Simulation summary

Calculations on a surface Ir atom (bonded to 9 Ir, and to N of the adsorbate; 0.3 Å above the adsorbate-free surface's top heavy atom; one of 3 alike) beside intact adsorbed ZrCp(NMe2)3 on pristine iridium (111) substrate (adsorbed at an areal density of 0.98/nm²) with r2SCAN+rVV10 (remark: at best metastable, as a reacted form is lower) yield a minimum Ir–Ir bond length of 2.70 Å, a longest Ir–Ir bond length of 2.85 Å and a bond length between surface Ir and adsorbate N of 2.18 Å.
With ωB97M-V/SMD//B3LYP-D4 with 12 explicit outer waters and a learned potential's vibrations, we obtain for the aqueous conversion of [Zn(OH)2(H2O)3] (trigonal bipyramidal, singlet) to [Zn(OH)2(H2O)2] (tetrahedral, singlet) (balancing H2O in the liquid state) (remark: not checked against measurements; unsure by about 10 kJ/mol) a standard free energy change ΔG° at 25 °C of 8.0 kJ/mol.
Calculations on the gas-phase dissociative ionization e⁻ + Ru(EtCp)(dmpd) → Ru(dmpd)⁺ + EtCp + 2 e⁻ (dmpd: 2,4-dimethylpentadienyl) with r2SCAN-D4//ωB97X-D3(BJ) (remark: not checked against measurements) yield a thermochemical threshold at 0 K of 10.74 eV.
With HSE06 (relaxed in HSE06), we obtain for V_O in amorphous In-Zn-O (In:Zn = 2:1 at. ratio) (mean value over samples) (remark: a learned potential made the glass; not checked against measurements) a minimax barrier for long-range diffusion starting at the lowest-energy site, charge state +2 of 1.15 eV.
Calculations on the gas-phase reaction CoCp(CO)2 + C6H5OH → Co(OC6H5)(CO)2 + CpH (second reactant: a molecular model of a phenolic hydroxyl; surface modeled: an oxidised carbon mask, or a resist) with ωB97X-D3(BJ) yield a length of the newly formed H–C bond in the second product of 1.11 Å and a Mayer bond order of the new H-C bond in the second product of 0.92.
With HSE06 on r2SCAN geometries, we obtain for an In atom (neighbours O at 2.08, 2.10, 2.12, 2.13 and 2.14 Å; nearest metal In at 3.23 Å; 4.66 Å from the defect) at an O vacancy (charge +1; the missing O was bonded to 2 In, 1 Ga and 1 Zn; nearest metals Ga at 1.8 Å, Zn at 2.3 Å, In at 2.4 Å, In at 3.1 Å and Ga at 3.7 Å) in low-density a-InGaZnO₄ (ρ = 5.24 g/cm³) (remark: not checked against measurements; a learned potential made the glass; this method's Ga and In couplings were 30 to 70% too small in two measured radicals; the isotropic part lacks core polarization; this form is never the stable one in HSE06) a ¹¹⁵In isotropic hyperfine coupling constant of 135 MHz, a principal hyperfine parameter A_ii of ¹¹⁵In (smallest in magnitude) of 132 MHz, a principal hyperfine parameter A_ii of ¹¹⁵In (second largest in magnitude) of 132 MHz and a ¹¹⁵In hyperfine interaction along the principal axis of strongest coupling of 141 MHz.
With PBEsol on HSE06 geometries, we obtain for a copper-for-titanium substitution in rutile (titanium dioxide) (charge +2, spin 5/2, about C1 symmetry, nucleus: O with 3 Ti at 1.92 to 2.09 Å, 3.49 Å from the atom with the most spin, mean of 2 alike) (remark: a lower, rearranged state exists; not a gapped ground state in this method) a ¹⁷O isotropic hyperfine coupling constant of -2.18 MHz, an anisotropic ¹⁷O hyperfine coupling constant b (A∥ = a + 2b) of 1.55 MHz, an eQV_zz/h at the ¹⁷O nucleus of -1.44 MHz and a local spin population from Voronoi analysis of 0.097 electrons.
Calculations on the reaction Al(CH3)3Cl* + WCl4* → Al(CH3)2Cl* + W(CH3)Cl4* on W(110) with harmonic transition-state theory on rev-vdW-DF2 (remark: this method missed its lab check on barriers; the barrier may be far too high, as the path may not begin at the reactant's lowest pose; the path may not begin at the reactant's pose; only an estimate, as no saddle converged) yield a log10 of the reverse rate constant in s⁻¹ at 300 °C, per site at unit coverages of 1.7.
Calculations on the Ca adatom on Ca/Si-terminated CrB-type CaSi(001) (ideal cut) with DFT-r2SCAN (remark: not checked against measurements; uses lower magnetic states in which it wasn't relaxed; this ideal face wouldn't be stable in equilibrium) yield an effective formation energy at 300 °C relative to the stoichiometric bulk crystal of 0.47 eV.
With DFT-PBEsol, we obtain for the band of the Si-O stretch of OH bonded to Si (mixed with the bend of OH bonded to Si; motion of the slab's own bonds; the lower in wavenumber of 2 such; 7 modes per cell) on α-cristobalite SiO₂(101) surface with 4.9 single silanol groups per nm² (cell area 1.6 nm²) (remark: such values missed their lab check in r2SCAN+rVV10) an intensity-weighted ⟨ν̃_harm⟩ of 876 1/cm.
Calculations on a defect pair of a nitrogen vacancy and a fluorine-for-oxygen substitution in sinoite (disilicon dinitride oxide) (charge +1, spin 1/2, about C1 symmetry, nucleus: O with 2 Si at 1.60 to 1.64 Å, 3.82 Å from the atom with the most spin) with r2SCAN on HSE06 geometries (remark: this charge is never the stable one) yield an eQV_zz/h at the ¹⁷O nucleus of -4.88 MHz and a local spin population from Voronoi analysis of 0.039 electrons.
With ωB97M-V//ωB97X-D3(BJ), we obtain for gaseous Hf(NH2)3⁻ (anion of: triamidohafnium) a spin degeneracy of the electronic ground state of 1.
Calculations on the reaction O-H* + AlMe2(OiPr) → O-AlMe(OiPr)* + CH4 (AlMe2(OiPr) = isopropoxodimethylaluminium) at a full inhibitor layer of aniline (bound by aniline + OH* → C6H6N* + H2O; 4.5 per nm²), less one molecule per cell, on non-crystalline Al₂O₃ with 7.2 surface OH groups per square nanometer (1.11 nm² periodic slab, gas held at 10 Pa) with transition-state theory on HSE06-D3(BJ)//r2SCAN+rVV10 (remark: not checked against measurements; an unconfirmed saddle; one patch of a glass that a learned potential made; other bonds change too; the slab has a lower form; with estimated vibrations) yield a log10 of the net rate per site in s⁻¹ at 150 °C, ignoring competing reactions of -1.8, a log10 of the net rate per site in s⁻¹ at 250 °C, ignoring competing reactions of -2.7 and a log10 of the net rate per site in s⁻¹ at 350 °C, ignoring competing reactions of -3.3.
Calculations on the reaction Mo((CH3)3CN)(N(CH3)2)2* → Mo(N(CH3)2)2* + (CH3)3CN* on Si-terminated Mo3Si(110) with RPBE//rev-vdW-DF2 (remark: this method puts whole depositions too far uphill) yield an energy of reaction with all species adsorbed separately of -0.40 eV.
With HSE06 on r2SCAN geometries, we obtain for a Zn atom (neighbours O at 1.87, 1.96 and 1.99 Å; nearest metal Zn at 2.73 Å; 4.22 Å from the defect) at an O vacancy holding one H (charge 0; as H on metal; the missing O was bonded to 1 Ga and 2 Zn; nearest metals Ga at 1.8 Å, Zn at 2.1 Å, Zn at 2.7 Å, Zn at 2.8 Å and Zn at 3.7 Å) in amorphous In-Ga-Zn oxide (In:Ga:Zn = 1:1:2) (remark: not checked against measurements; a learned potential made the glass; it may ionize in a larger cell; the isotropic part lacks core polarization; this form is never the stable one in HSE06) a zinc-67 isotropic hyperfine constant of 130 MHz, a ⁶⁷Zn HFC tensor principal value of least magnitude of 121 MHz, a principal value of A(⁶⁷Zn) with the second-largest magnitude of 125 MHz and a ⁶⁷Zn HFC tensor principal value of greatest magnitude of 144 MHz.
Calculations on inward hopping of H at the Al termination of Al₃Ti(110) (from the most stable adsorbed state of H to its most stable absorbed state at depth ≤ 2.15 Å, at 1.4 atoms/nm²) with RPBE on rescaled rev-vdW-DF2 geometries (remark: not checked against measurements) yield an overall activation energy (no ZPE) of 0.51 eV.
Calculations on a rutile-based superlattice of TiO₂ and SiO₂ layered parallel to the (101) plane (2 then 2 cation planes per repeat, cell relaxed to zero stress and then held fixed, P21/c symmetry, axes referred to ideal rutile, one domain, 0 K) with DFT (LDA) (remark: the same calculation in r2SCAN+rVV10 missed its lab check; undoped rutile TiO2 comes out much too soft) yield an average static permittivity ⟨ε_s⟩ of 28.1, a cross-plane static dielectric constant κ of 22.2, a static dielectric constant along a of 26.4, a static dielectric constant along b of 36.8 and a c-axis static dielectric constant of 20.9.
With ωB97M-V//r2SCAN+rVV10 with a CCSD(T) cluster correction, we obtain for the reaction H* + H* → H2(g) (recombinative desorption; both atoms leave one Ge atom) with both atoms from the first of two neighbouring top atoms that aren't dimerised (GeH-H and GeH-H) on (2×1) phase of H-covered Ge(001) (2.56 nm² surface cell) (remark: not checked against measurements; includes a rearrangement after desorption) an energy required to desorb the gaseous product of -0.08 eV.
Calculations on CH₂C(C)NC adsorbed on the Co/Si termination of CoSi(100) with rev-vdW-DF2 yield a nearest-neighbour C_ads–Co_surf distance of 1.77 Å, a nearest-neighbour C_ads–Si_surf distance of 1.83 Å, a r_max(C–N), adsorbate-internal bonds of 1.42 Å, a longest carbon-carbon bond length in the adsorbate of 1.46 Å and an intramolecular C–H bond length of the adsorbed species of 1.09 Å.
Calculations on the aqueous equilibrium [Ru(H2O)6]³⁺ + CH5N ⇌ [Ru(CH5N)(H2O)5]³⁺ + H2O (ligand, in any protonation state: methylamine) with ωB97M-V/C-PCM//B3LYP-D4 with no outer waters (remark: the same calculation in ωB97M-V/SMD missed its lab check) yield a decadic logarithm of the complexation constant at 25 °C of 14.0.
Calculations on Al on Hf's site next to a vacancy of O in monoclinic HfO2 (P21/c) (charge +1, on the O site with 3 Hf at 2.04 to 2.14 Å, atom: O with 1 Al at 1.91 Å and 2 Hf at 2.04 to 2.07 Å, 1.9 Å from the defect) with r2SCAN ΔSCF (remark: such values missed their lab check) yield an O 1s binding energy shift with respect to the corresponding site in the pristine bulk of 0.34 eV, an O 1s BE shift referenced to the mean over O sites in the pristine host of 0.10 eV, an O 1s initial-state CLS vs. the equivalent site in defect-free bulk of 0.24 eV and a final-state contribution to the O 1s core-level shift relative to the same site in the perfect crystal of 0.10 eV.
With rev-vdW-DF2, we obtain for the Ta_Mo-V_Se defect pair in a free-standing 2H-MoSe₂ monolayer (remark: not checked against measurements) a formation energy when neutral (from bcc Ta, bcc Mo and solid Se) of 2.41 eV.
With DFT-PBEsol, we obtain for the band of the rock of CH2 bonded to C and Si (mixed with the rock of CH2 bonded to two C; one mode per cell) at the reacting site after the step Si-H* + Si(nPr)Cl3 → Si-Si(nPr)Cl2* + HCl on Si(100)-(2×1), with one H on each dimer atom (1.2 nm² cell) (remark: not checked against measurements; the product may have lower forms; rough, from few k-points) a per-cell infrared absorption intensity summed over x and y in the surface plane of 9.6 km/mol.
With RPBE on r2SCAN+rVV10 geometries, we obtain for one Na atom on free-standing graphene with a four-atom hole (one C and its three neighbours) whose 6 rim atoms each carry one H (remark: the same calculation in r2SCAN+rVV10 missed its lab check) an E_sheet + E_free atom − E_sheet+atom at the most stable site of 1.05 eV, a relative energy of the permeation transition state (reference: isolated atom) of -0.39 eV, a relative energy of the deepest site (zero: adatom on pristine sheet) of -0.61 eV and an energy relative to an adatom on the pristine sheet at the transition state for passing through of 0.05 eV.